Calculated properties

Ni3Ti-type TiPt3, Mo-for-Ti substitution (site 1 of 2), 1 in 8; DFT-HSE06; substitutional energy 3.24 eV